Simulation summary

1. Rb₃Mg₂NpSe₆ (space group C2/m): DFT-HSE06 calculated minimum vertical gap between the valence and conduction bands 1.43 eV
2. NiRu₃Sb₈ (space group P2/m): DFT-r2SCAN volume 21.4 Å3/atom
3. Pu2H2IBr3 (space group P3m1): r2SCAN+rVV10 Pu–H nearest-neighbor distance 2.29 Å, H–Br nearest-neighbor distance 2.98 Å, Pu–Br nearest-neighbor distance 2.99 Å, H–I nearest-neighbor distance 3.14 Å
4. Ba₂Pt₃AgGe₄ (space group P-4m2): DFT-r2SCAN R at λ = 450 nm 47 %, R at λ = 550 nm 51 %, R at λ = 633 nm 63 %, R at λ = 650 nm 64 %